Q: What does HLE17 give for SeOCl₂ (P2₁/m)?
A: The median energy of the optical transitions is 5.900 eV.

Q: What does evGW@r2SCAN give for SiC₂N₄ (Pn-3m) (biaxial ε∥ = +3.6%, (111) plane)?
A: The median energy of the optical transitions is 10.70 eV.

Q: What does r2SCAN+rVV10 give for Bi₃GaS₃Te₃ (Pm) (biaxial ε∥ = -1.2%, (001) plane)?
A: The median energy of the optical transitions is 3.106 eV, the energy relative to the unstrained cell is 1.760 meV/atom and the mean in-plane stress, positive in tension is -0.761 GPa.

Q: What does r²SCAN give for LiAgCrO4 (I-4)?
A: The median energy of the optical transitions is 4.463 eV.

Q: What does GGA-PBEsol give for MgHg₂S₃ (Cm) (Imm2 ordering)?
A: The median energy of the optical transitions is 4.228 eV and the energy relative to the Cc order is -0.270 meV/atom.

Task: estimate the r²SCAN result for TaVP₂O₁₀ (P4mm) (under an applied pressure of 4 GPa).
Answer: median energy of the optical transitions 6.657 eV

Task: estimate the HSE06+BSE result for NaCaSb (F-43m).
Answer: median energy of the optical transitions 3.545 eV

Q: What does HSE06+BSE give for AlGeP (P3m1)?
A: The median energy of the optical transitions is 4.245 eV.

Q: What does r²SCAN give for magnesium aluminum oxide spinel (Fd-3m) (+0.75% [111] uniaxial strain)?
A: The median energy of the optical transitions is 13.85 eV, the energy relative to the unstrained cell is 0.550 meV/atom and the uniaxial stress, positive in tension is 2.796 GPa.

Q: What does LAK give for cadmium orthogermanate (Cd₂GeO₄) (I4/mmm) (in the unit cell of Pb₂GeO₄)?
A: The median energy of the optical transitions is 5.534 eV.

Q: What does GGA-PBEsol give for Cs₂KRhCl₆ (Fm-3m) (in the unit cell of Cs₂AgRhCl₆)?
A: The median energy of the optical transitions is 8.589 eV.

Q: What does GGA-PBEsol give for NaCdF₃ (Pm-3m)?
A: The median energy of the optical transitions is 10.48 eV, the Poisson's ratio (Hill average) is 0.367, the longitudinal speed of sound in a polycrystal is 4.809 km/s, the transverse speed of sound in a polycrystal is 2.201 km/s and the elastic Debye temperature is 289.1 K.